First-principles data

Mg4Ni in I4/m
functional: r²SCAN
mean Mg Bader volume: 10.5 Å3
mean Ni Bader volume: 51.1 Å3

Sc2IrAu in P4/mmm
functional: r²SCAN
mean Sc Bader volume: 10.2 Å3
mean Ir Bader volume: 26.4 Å3
mean Au Bader volume: 24.9 Å3

SrCu4In2 in I4/mcm
functional: r²SCAN
mean Sr Bader volume: 19.9 Å3
mean Cu Bader volume: 15.9 Å3
mean In Bader volume: 23.2 Å3

AlTi2O5 in Cmcm
functional: r2SCAN+U
mean Al Bader volume: 3.2 Å3
mean Ti Bader volume: 7.8 Å3
mean O Bader volume: 13.7 Å3

CaMg14CoO16 in Pmmm
functional: r2SCAN+U
mean Ca Bader volume: 9.6 Å3
mean Mg Bader volume: 4.6 Å3
mean Co Bader volume: 8.8 Å3
mean O Bader volume: 14.2 Å3

Pd4Au4In in I4/mmm
functional: r²SCAN
mean Pd Bader volume: 15.9 Å3
mean Au Bader volume: 17.7 Å3
mean In Bader volume: 14.2 Å3

Sr4CaMg3 in Pmmm
functional: r²SCAN
mean Sr Bader volume: 27.5 Å3
mean Ca Bader volume: 39.9 Å3
mean Mg Bader volume: 56.5 Å3

ScZr2Pt in Immm
functional: r²SCAN
mean Sc Bader volume: 11.9 Å3
mean Zr Bader volume: 19.5 Å3
mean Pt Bader volume: 30.3 Å3

Sn2Se3 in Pnma
functional: r2SCAN+rVV10
mean Sn Bader volume: 22.4 Å3
mean Se Bader volume: 31.6 Å3

Ti2CoCu in Fm-3m
functional: r²SCAN
mean Ti Bader volume: 10.5 Å3
mean Co Bader volume: 17.9 Å3
mean Cu Bader volume: 16.7 Å3

La2Mg12Ag5 in R-3m
functional: r²SCAN
mean La Bader volume: 29.4 Å3
mean Mg Bader volume: 12.1 Å3
mean Ag Bader volume: 43.8 Å3

Ba3Bi2TeO9 in P-3c1
functional: r²SCAN
mean Ba Bader volume: 24.0 Å3
mean Bi Bader volume: 17.2 Å3
mean Te Bader volume: 8.6 Å3
mean O Bader volume: 14.7 Å3

Sc5HfN6 in C2/m
functional: r²SCAN
mean Sc Bader volume: 8.7 Å3
mean Hf Bader volume: 10.6 Å3
mean N Bader volume: 13.7 Å3

SrCuF5 in C2/c
functional: r²SCAN
mean Sr Bader volume: 16.8 Å3
mean Cu Bader volume: 7.0 Å3
mean F Bader volume: 16.2 Å3

Ba2Pd3GaSn4 in P-4m2
functional: r²SCAN
mean Ba Bader volume: 26.5 Å3
mean Pd Bader volume: 24.3 Å3
mean Ga Bader volume: 21.1 Å3
mean Sn Bader volume: 25.3 Å3

Rb2Pu3O8(SeO3)2 in P-1
functional: r2SCAN+U
mean Rb Bader volume: 26.8 Å3
mean Pu Bader volume: 14.0 Å3
mean Se Bader volume: 18.7 Å3
mean O Bader volume: 16.1 Å3